Computed values

formula & system & method & shortest centre–ligand W–C bond distance [Å] & longest W–C distance from the central atom to a ligand [Å] & d(W–N) [Å] & smallest C–W–C bond angle [°] & largest C–W–C bond angle [°] & smallest carbon–tungsten–nitrogen angle [°] \\
\hline
gaseous W(CO)4(NMe3)⁻ & doublet, anion of: tetracarbonyl(trimethylamine)tungsten & ωB97X-D3(BJ) & 1.932 & 2.024 & 2.385 & 88 & 161 & 91 \\